Calculated properties

Formula, System, Functional, Remark, Result
bare monoclinic HfO2(-111), "N atom (bonded to 2 C and Si, and to Hf of the surface) of intact adsorbed SiH3(NiPr2), coverage 0.76 per nm²", r2SCAN on r2SCAN+rVV10 geometries, "at best metastable, as a reacted form is lower", ground-state q_Bader(N) -1.42 e; atoms-in-molecules (AIM) charge on N with the core vacancy present and its charge counted -1.28 e; gain in QTAIM electron population of the adsorbate due to the core hole (exaggerates the charge transfer) 0.20
amorphous ternary oxide containing indium and gallium in a mole ratio of 1 to 2, "O atom (bonded to 1 In and 2 Ga; 3.08 Å from the defect) at interstitial H (charge -1; as H on metal; nearest metals Ga at 1.5 Å, Ga at 2.5 Å, Ga at 3.0 Å, Ga at 3.1 Å and Ga at 3.3 Å)", r2SCAN, such values missed their lab check; a learned potential made the glass; usually not the lowest form at this charge, C_Q(¹⁷O) 5.59 MHz; quadrupolar asymmetry parameter η_Q 0.15